Calculated properties

We ran PBEsol on Pt6Ga8Si in R-3, #148 and found that its enthalpy of formation is -0.6 eV/atom.

When CeAu2In in Fm-3m, #225 is calculated with optPBE-vdW (remark: doubtful: the run may have ended in a false, metastable or unconverged electronic or spin state), the density of electronic states g(E) within roughly 0.2 eV on either side of the Fermi level is 1.997 states/eV per atom, the mean magnitude of the group velocity on the Fermi surface is 1.849 10⁵ m/s and the largest local spin magnetic moment μ_spin is 0.000 μB.

When PbSiGe2 in Amm2, #38 (uniaxial [100] strain of -1.6%) is calculated with PET-OMat-S (machine-learned potential), the strain energy is 1.378 meV atom⁻¹ and the uniaxial stress σ (positive in tension) is -0.999 GPa.

We ran MACE-MPA-0 (machine-learned potential) on Ba2AgB2Se6 in C2/m, #12 (remark: without LO-TO splitting) and found that its highest Γ-point phonon frequency is 695 cm^-1.